Si5CGe4 (I-4), V substituting for Si (next to 1 C), 1 in 15
functional: DFT-LDA
net spin moment of the cell: 1 μB
largest spin moment on one atom: 0.855 μB

Cu2CdGeTe4 (I-42m), Ca substituting for Cu, 1 in 8
functional: HSE06 hybrid DFT
calculated gap between filled and empty levels: 0.000 eV

Nb5Se4 (I4/m), tantalum substitutional on niobium (12-fold site), substitution level 1/15
functional: r2SCAN meta-GGA
lattice constant a: 9.945 Å
lattice constant c: 3.449 Å
mean distance from the doped site to its 12 nearest neighbours: 2.873 Å
change in volume per atom: 0.000 %

Ga2TeSe (C2/m), sheet, 1 layer
functional: PBEsol+D3(BJ)
electron affinity: 3.82 eV

SrPdGa2 (R-3m), (10-10) surface, 9.9 Å film
functional: DFT (PBEsol)
density of states within about 0.2 eV of the Fermi level: 0.577 states/eV per atom

Zr2CuAl5 (Pbam)
functional: DFT (PBEsol)
density of states within about 0.4 eV of the Fermi level: 0.270 states/eV per atom

MgS2 (R-3m), (11-20) face, 3.9 Å thick film
functional: HSE06@PBE
calculated smallest direct gap: 2.989 eV

HfMnO4 (P2/c), neutral oxygen vacancy (next to 1 Hf and 2 Mn), 24-atom supercell, referenced to the pure elements
functional: r2SCAN meta-GGA
remark: not the ground state
formation energy: 3.58 eV

TaNbI6Br2 (C2)
functional: PET-OMAD-S (machine-learned potential)
remark: doubtful: it includes the strain energy of another functional's geometry
energy of mixing from TaI3Br and NbI3Br in the C2/m structure: -0.924 meV/atom

ZrRhAl2 (P4/mmm), indium substitutional on aluminum, substitution level 1/16
functional: r2SCAN meta-GGA
substitution energy: 1.02 eV

CoCu2 (P2/m), (001) face, 6.2 Å thick film
functional: HSE06 hybrid DFT
remark: doubtful: the run may have ended in a false, metastable or unconverged electronic or spin state
density of states within about 0.2 eV of the Fermi level: 0.273 states/eV per atom
spin polarisation near the Fermi level: -13.89 %
largest spin moment on one atom: 2.281 μB

Zr2PdGa (P4/mmm), (110) face, 8.5 Å thick film
functional: HSE06 hybrid DFT
work function: 3.78 eV

AuIn8 (I4/mmm), (100) face, 14.7 Å thick film
functional: DFT (PBEsol)
density of states within about 0.2 eV of the Fermi level: 0.440 states/eV per atom

Hf3NbS8 (P-3m1), neutral S vacancy (site 2 of 4), 36-atom cell, from the pure elements
functional: r2SCAN+D3(BJ)
formation energy: 2.03 eV

Cs2Rb4Au6SbAs3 (Pm)
functional: r2SCAN meta-GGA
onset of strong absorption (10 per μm): 2.078 eV
reflectance at 589 nm: 36.86 %
refractive index at 589 nm: 4.013
extinction coefficient at 589 nm: 0.542
refractive index at 193 nm: 1.336
extinction coefficient at 193 nm: 1.147

Pt2AuCu (R-3m), (10-10) face, 8.0 Å thick film
functional: DFT (PBEsol)
density of states within about 0.2 eV of the Fermi level: 0.832 states/eV per atom

AgNi2GaF8 (Cmmm)
functional: DFT-LDA
largest spin moment on one atom: 0.000 μB

Cd2ZnSeTe2 (Cm)
functional: DFT (PBEsol)
hole mass (harmonic mean over directions): 0.151 m_e
shear modulus (Hill average): 17.78 GPa
Young's modulus (Hill average): 47.52 GPa
Poisson's ratio (Hill average): 0.336
longitudinal speed of sound in a polycrystal: 3.521 km/s

NaLa2RuO6 (P21/c), Li substituting for Na, 1 in 4
functional: SCAN+rVV10
remark: not the ground state
net spin moment of the cell: 12 μB
largest spin moment on one atom: 2.008 μB

Ti3SeO8 (P1), nitrogen substitutional on oxygen (site 3 of 8), substitution level 1/24
functional: HSE06 hybrid DFT
calculated widest gap near the Fermi level: 2.164 eV
calculated gap between filled and empty levels: 2.164 eV
net spin moment of the cell: 1 μB
largest spin moment on one atom: 0.664 μB

Sc6SiS5 (C2/m)
functional: r2SCAN meta-GGA
density of states within about 0.4 eV of the Fermi level: 0.425 states/eV per atom

Y2Ir3Ga (P6_3/mmc), (10-10) face, 14.2 Å thick film
functional: HISS
density of states within about 0.2 eV of the Fermi level: 0.448 states/eV per atom

Mg5Zn4 (I4/mmm), (100) face, 4.4 Å thick film
functional: r2SCAN+D3(BJ)-ATM
surface energy: 0.98 J/m2

ZrTiPd2 (P4/mmm)
functional: SevenNet-l3i5 (machine-learned potential)
elastic constant C44: 25.04 GPa
Poisson's ratio (Hill average): 0.452